First-principles data

At the PBEsol level, monoclinic Fe3Pt6MnNi2 (No. 12) (remark: not the ground state) shows a mixing energy relative to FePt2Ni and FePt2Mn in the P4/mmm structure of 5.147 meV/atom, a ν_H of 0.307, an aggregate compressional wave velocity V_P of 4.794 km/s, a transverse elastic wave velocity in the polycrystal of 2.530 km/s and a Debye temperature Θ_D from the average sound velocity of 354.8 K.